We ran PBEsol on HSE06 geometries on W on the Hf site (W_Hf) in o-HfO2 [Pca21, #29] (charge -1, spin 3/2, about C1 symmetry, nucleus: Hf with 7 O at 2.05 to 2.22 Å, 3.4 Å from the atom with the most spin) (remark: the electron may be partly the host's own) and found that its Voronoi spin population of the atom is 0.011 electrons.

We ran r2SCAN on HSE06 geometries on Zn on Sn's site next to a vacancy of O in rutile SnO2 [P42/mnm] (charge +1, spin 1/2, about Cs symmetry, nucleus: Sn with 6 O at 2.04 to 2.08 Å, 4.77 Å from the atom with the most spin, mean of 2 alike) and found that its Voronoi spin population of the atom is 0.000 electrons.

We ran HSE06 on the vanadium interstitial in zinc-blende SiGe [F-43m, #216] (an ordered alloy, charge +1, spin 2, about Td symmetry, nucleus: Ge with 4 Si at 2.40 Å, 6.21 Å from the atom with the most spin, mean of 24 alike) (remark: the ground state is unsure; a mean over unlike nuclei or directions) and found that its Voronoi spin population of the atom is 0.004 electrons and its p-orbital spin population in the atom's PAW sphere is 0.001 electrons.

We ran DD-PBE0 on HSE06 geometries on the vacancy-Si pair (V_Ga–Si_As) in zinc-blende GaAs (charge -1, spin 1/2, about Cs symmetry, nucleus: Ga with 4 As at 2.45 to 2.47 Å, 2.46 Å from the atom with the most spin) (remark: this charge is never the stable one) and found that its Voronoi spin population of the atom is 0.013 electrons.